Simulation summary

| formula | space group | theory | result |
|---|---|---|---|
| tetragonal Ce2Pt2In intermetallic | P4/mbm, #127 | DFT-r2SCAN | mean Bader charge (Ce) 1.52 e; mean Bader charge (Pt) -1.42 e; mean Bader charge (In) -0.19 e |
| tetragonal NbV2Al intermetallic | P4/mmm, #123 | DFT-r2SCAN | mean Bader charge (Nb) -0.12 e; mean Bader charge (V) 0.18 e; mean Bader charge (Al) -0.24 e |